Calculated properties

Compound  Case  Functional  Remark  Result
gas-phase dissociative electron attachment e⁻ + Cu(acac)2 → Cu(acac)⁻ + acac  acac: acetylacetonato  PBE0-D3(BJ)//ωB97X-D3(BJ)  not checked against measurements  thermodynamic threshold energy at 0 K 2.76 eV
bare Ru(0001)  reaction AlCl3 → AlCl2* + Cl* at a full inhibitor layer of aniline (bound by aniline → C6H6N* + ½ H2; 1.9 per nm²), 1.57 nm² cell  r2SCAN+rVV10  not checked against measurements; an unconfirmed saddle  E_TS − E(separated reactants) -2.56 eV; activation barrier relative to the adsorbed state 0.16 eV; shift of the transition-state energy by the inhibitor, inhibited less uninhibited surface, each at its best site 0.06 eV